DFT results

Formula, Symmetry, Theory, Cell volume per atom [Å^3/atom]
Sr2NH, P-3m1, HSE06, 19.7